Ga₃Pd₅(010) surface (Pbam), a half layer of Pd termination above PdGa by r2SCAN meta-GGA -> WF 4.68 eV
Ba₂V₀.₅Fe₀.₅O₄ (P2₁/c), random substitutional alloy by r2SCAN+U -> average V–O nearest-neighbor distance 1.71 angstrom, average Fe–O nearest-neighbor distance 1.88 angstrom
A15 Cr₃Ge, dilute carbon substituting for germanium by r2SCAN meta-GGA (remark: with a chemical potential of -0.03 eV for the replaced atom) -> solution energy relative to the elemental solute 3.08 eV
Si2ON2 (Cmc21), Mn on Si's site by r2SCAN with HSE06 band edges (remark: further charges may be stable) -> unpaired-electron count n_unp at a net charge of +1 2, unpaired-electron count n_unp at a net charge of 0 3, unpaired-electron count n_unp at a net charge of -1 4, unpaired-electron count n_unp at a net charge of -2 5
TiMg₄N₄ (P-1), chromium substituting for magnesium, site 2i at 0.25 0.74 0.5 by HSE06 hybrid DFT -> ε(2+/+) − Ev 1.02 eV, Ec − ε(2+/+) 1.76 eV, ε(+/0) − Ev 2.11 eV, donor ionization energy (+/0) 0.67 eV
ilmenite-type NiMnO3 (R-3), (01-12) surface, ending in O over O and Ni by r2SCAN+U -> magnetization integrated within the sphere around each topmost Ni atom 1.62 μB, magnetization integrated within the sphere around each topmost Mn atom 2.51 μB
Nb5Si3 (I4/mcm), (101) surface, ending in half a plane of Si over Nb by r2SCAN meta-GGA -> isotropic surface stress f (tensile positive) 2.2 N/m
Nb₂Li₆O₇ (P-1), lithium vacancy, site 2i at 0.26 0.12 0.15 by r2SCAN with HSE06 band edges (remark: further charges may be stable; By its imaginary polar vibration the perfect crystal would distort at 0 K, and these numbers are for the undistorted form) -> unpaired-electron count n_unp at a net charge of +3 0.00, unpaired-electron count n_unp at a net charge of +2 1, unpaired-electron count n_unp at a net charge of +1 0.00, unpaired-electron count n_unp at a net charge of -1 0.00
MoFe2B4 (Immm), neutral B vacancy, site 4i at 0 0 0.43, B-rich by r2SCAN meta-GGA -> defect formation energy (no ionic relaxation) 0.81 eV, ΔM_net 0.6 μB
PdTe₂O₅(100) surface (C2/c), Te termination above 2 O by r2SCAN+rVV10 -> surface energy per unit area 0.34 J/m2
ordered TiGe₀.₅Si₁.₅(010) surface (Pmmn), Ti₂GeSi₃ termination above Ti₂GeSi₃ by r2SCAN meta-GGA -> isotropic surface stress f (tensile positive) 2.4 N/m
PbU(101) surface (I4₁/amd), Pb termination above U by r2SCAN meta-GGA -> isotropic surface stress f (tensile positive) 0.9 N/m
Y₂SrO₄ (Fd-3m), magnesium substituting for yttrium by r2SCAN with HSE06 band edges -> acceptor ionization energy (0/−) 1.17 eV, Ec − ε(0/−) 4.11 eV
monoclinic ZrO₂, lanthanum substituting for zirconium paired with scandium substituting for zirconium by PBE0 -> Eb (energy cost of separating the pair) for (La_{Zr}-Sc_{Zr})′′ from La_{Zr}′ + Sc_{Zr}′ -0.10 eV
Ca2PdGe3 (P6/mmm), (10-10) surface, ending in PdGe over 2 Ge by r2SCAN meta-GGA -> WF 4.87 eV
NbS₃ (P2₁/c), arsenic substituting for sulfur, site 4e at 0.13 0.07 0.92 by r2SCAN+rVV10 with HSE06 band edges -> ε(+/0) − Ev 0.56 eV, donor ionization energy (+/0) 0.54 eV, acceptor ionization energy (0/−) 0.98 eV, Ec − ε(0/−) 0.12 eV
ordered Mg₀.₈Cd₀.₂S (I-4m2), native magnesium interstitial, in the growth that favours it most by r2SCAN with HSE06 band edges (remark: further charges may be stable) -> defect formation energy at the valence band maximum (q = +2) -2.32 eV
β-CdP₂ (P4₃2₁2), carbon substituting for phosphorus, site 8b at 0.02 0.02 0.63 by r2SCAN with HSE06 band edges -> unpaired-electron count n_unp at a net charge of +1 0.00, unpaired-electron count n_unp at a net charge of 0 1, unpaired-electron count n_unp at a net charge of -1 0.00
NbAu₃Te₄ (P-43m) by r2SCAN+rVV10 with HSE06 band edges -> p-type Fermi-level pinning energy relative to the valence band maximum -0.40 eV, n-type Fermi-level limit below the conduction band edge 0.79 eV
α-quartz SiO₂ (P3₂21), aluminum substituting for silicon by HSE06 hybrid DFT -> magnetic moment (q = +1) 2 μB, magnetic moment (q = 0) 1 μB, magnetic moment (q = -1) 0 μB
Cu₂GeS₃ (Imm2), neutral sulfur vacancy, site 2b at 0 0.5 0.26, S-rich by r2SCAN meta-GGA -> E_form 1.63 eV
Ga₂InAs₃ (Cc), gallium vacancy, site 4a at 0.5 0.25 -0.0 by r2SCAN+rVV10 with HSE06 band edges -> ZPL (h⁺ capture at q = 0) 0.74 eV, reorganization energy for hole capture by the q = 0 defect 0.31 eV, average phonon energy for hole capture in charge state 0 14 meV, lower limit of the Huang-Rhys parameter for hole capture at q = 0 22.7, classical hole capture barrier from the configuration coordinate diagram (initial charge 0) 0.15 eV, PL peak position for radiative hole capture by the 0 charge state 0.43 eV
Ta4Rh5Sb5 (I-4), (120) surface, ending in Ta4Rh5Sb5 over Ta4Rh5Sb5 by r2SCAN meta-GGA -> WF 4.41 eV
BN (F-43m), C on B's site by PBE0 -> ε(+/−) − Ev 5.53 eV
BeCdTe₂(110) surface (Pmc2₁), CdBeTe termination above Te by r2SCAN+rVV10 -> outward displacement of the outermost Be atoms relative to the slab centre -0.67 angstrom, outward displacement of the outermost Cd atoms relative to the slab centre -0.55 angstrom, outward displacement of the outermost Te atoms relative to the slab centre 0.06 angstrom
In₂Ca₆O(110) surface (Fm-3m), a half layer of Ca termination above 2 Ca by r2SCAN meta-GGA -> WF 2.70 eV
MgTi₂O₁₀P₂ (P2₁/c), aluminum substituting for titanium by r2SCAN with HSE06 band edges -> zero-phonon transition energy for electron capture by the q = 0 defect 3.20 eV, relaxation energy for electron capture in charge state 0 1.65 eV, avg. phonon energy (e⁻ capture at q = 0) 66 meV, Huang–Rhys factor (lower bound) for electron capture in the 0 charge state 24.8, classical NMP barrier (e⁻ capture, initial charge state 0) 0.37 eV, luminescence band maximum for radiative capture of an electron by the defect with charge 0 1.55 eV
Ge₂O₃(0001) surface (R-3), Ge termination above 3 O by r2SCAN+rVV10 -> calculated Eg,surf 3.20 eV
Al₄CdAs₄Se (R3m), aluminum on the cadmium site, in the growth that favours it most by r2SCAN with HSE06 band edges -> formation energy (EF = Eg/2) 0.07 eV
SrGeTeO₆(11-22) surface (P312), O termination above 2 O, from the bulk band edges by r2SCAN meta-GGA -> valence band maximum below the vacuum level 7.71 eV
InN, native nitrogen interstitial, in equilibrium with the phases into which the crystal would decompose by r2SCAN with HSE06 band edges (remark: further charges may be stable) -> formation energy (EF = Eg/2) 2.02 eV
orthorhombic Fe₃B(110) surface (Pnma), FeB termination above 2 Fe by r2SCAN meta-GGA -> magnetization integrated within the sphere around each topmost Fe atom 2.81 μB